Calculated properties

formula; theory; remark; log10 of the rate constant in cm³ molecule⁻¹ s⁻¹ (100 °C, high-pressure limit); log10 of the rate constant in cm³ molecule⁻¹ s⁻¹ (200 °C, high-pressure limit); log10 of the rate constant in cm³ molecule⁻¹ s⁻¹ (300 °C, high-pressure limit); log10 of the rate constant in cm³ molecule⁻¹ s⁻¹ (400 °C, high-pressure limit)
the gas-phase protolysis MoH(CH3O)Cp2 + CH3OH → Mo(CH3O)2Cp2 + H2; transition-state theory with Eckart tunneling on r2SCAN-D4//ωB97X-D3(BJ); the same calculation in ωB97M-V missed its lab check on rates; -37.4; -32.5; -29.2; -26.9
the gas-phase abstraction In(CH3)3 + CF3 → In(CH2)(CH3)2 + CHF3; transition-state theory with Eckart tunneling on PBE0-D3(BJ)//ωB97X-D3(BJ); -; -17.3; -16.9; -16.5; -16.2